Computed values

* rhombohedral Sr3CaN2F2 (R-3m): HSE (remark: doubtful: the cell and its end members may not have kept one structure) energy relative to the composition-weighted average of Sr2NF and Ca2NF in their Fd-3m forms 14.76 meV/atom